Crystal & Method & Remark & Energy required to break the bond at T = 0 K [eV] \\
\hline
reaction MoF$_3$Cl$_2$(g) → MoF$_3$Cl(g) + Cl(g) & r²SCAN-D4//ωB97X-D3(BJ) & not checked against measurements & 2.78 \\
gas-phase dissociation MoO(OMe) → Mo(OMe) + O & ωB97M-V//ωB97X-D3(BJ) & not checked against measurements & 6.61 \\
reaction CFBr$_2$I(g) → CFBr$_2$(g) + I(g) & B2GP-PLYP-D3(BJ)//ωB97X-D3(BJ) & not checked against measurements & 1.85 \\
gas-phase dissociation InHEt → InH + C2H5 & PBE0-D3(BJ)//ωB97X-D3(BJ) & not checked against measurements & 0.92 \\